Computed values

Calculations on a (10-10)-oriented hexagonal In3Rh2Sc3 surface (P-62m, no. 189) (19.2 Å film) with DFT-LDA yield a vacuum work function of 3.74 eV.
Calculations on a Hg dopant on a Ga site in cubic Ga2OTi3 (P4132, no. 213) (1 in 8) with DFT (PBEsol) yield a N(E) within ~0.4 eV of EF of 0.553 states/eV per atom.
With PET-OMat-S (machine-learned potential), we obtain for a (010)-oriented monoclinic As3B2In2P surface (Cm, no. 8) (3.7 Å film) a γ_surf of 0.20 J/m².
Calculations on hexagonal MnSn2Y6 (P-62m, no. 189) with DFT (PBEsol) (remark: without LO-TO splitting) yield a highest phonon wavenumber at q = 0 (without LO–TO splitting) of 191 1/cm.
With r²SCAN+D3(BJ), we obtain for trigonal BiTe (P-3m1, no. 164) a lattice parameter a of 4.430 angstrom and a lattice parameter c of 24.50 angstrom. Measurements on BiTe (P-3m1) find a = 6.47 Å (298 K).
Calculations on hexagonal KLaO2 (P63/mmc, no. 194) with DD-r²SCANH yield a calculated maximum gap around the Fermi energy of 6.563 eV and a calculated gap between the highest occupied and lowest unoccupied levels of 6.563 eV.
Calculations on a (110)-oriented monoclinic Ca3Ga2Pt4 surface (C2/m, no. 12) (7.8 Å film) with r²SCAN+SOC (remark: doubtful) yield a N(E) within ~0.2 eV of EF of 0.431 states/eV per atom.
With DFT (r2SCAN), we obtain for a (110)-oriented cubic CoPtZn2 surface (Fm-3m, no. 225) (8.3 Å film) an average nearest-neighbour interatomic distance of 2.556 angstrom, a height difference between the highest and lowest nuclei in the film of 6.743 angstrom and a shortest nearest-neighbor distance of 2.542 angstrom.
Calculations on Cd2Sn2BiSb3 (C2) with DFT (r2SCAN) yield a mixing enthalpy with respect to I-42d CdSnBi2 and I-42d CdSnSb2 of -0.032 meV atom⁻¹.
Calculations on tetragonal MoSi2V5 (P-4m2, no. 115) with AM05 yield a N(E) within ~0.4 eV of EF of 1.081 states/eV per atom.
With PET-OMat-S (machine-learned potential), we obtain for tetragonal CoGe2IrLa (I-4m2, no. 119) a formation energy per atom of -0.68 eV/atom.
With PET-MAD-S 1.6 (machine-learned potential), we obtain for monoclinic AsC6SbTi8 (P2/m, no. 10) a shear modulus (VRH average) of 112.7 GPa, a Young's modulus E in the Hill approximation of 281.1 GPa, a highest Γ-point phonon frequency of the simulation cell of 666.8 1/cm, a mixing enthalpy with respect to R-3m Ti4C3As and R-3m Ti4C3Sb of 12.77 meV atom⁻¹, a Hill-averaged Poisson ratio of 0.247 and a longitudinal acoustic velocity (polycrystalline average) of 7.772 km s⁻¹.
With optB88-vdW, we obtain for Te substituting for I in Na2TcI6 (R-3) (1 in 24) (remark: doubtful: it includes the strain energy of another functional's geometry) a substitution energy of 1.23 eV.
With DFT (r2SCAN), we obtain for neutral As on the In site (next to 2 As and 2 P) in orthorhombic ordered In0.625Ga0.375P0.375As0.625 (Pmm2, no. 25) (32-atom cell) an average outward movement of the atoms coordinating the defect site of -0.022 angstrom and a maximum host-atom displacement of 0.206 angstrom.
With DFT (r2SCAN), we obtain for a Sc dopant on a Ta site in monoclinic MoTaW4 (P21/m, no. 11) (1 in 4) a substitution energy of 1.02 eV.
Calculations on monoclinic Al2Ni (C2/m, no. 12) with DFT-LDA (remark: doubtful: it includes the strain energy of another functional's geometry) yield a formation energy per atom of -0.28 eV/atom.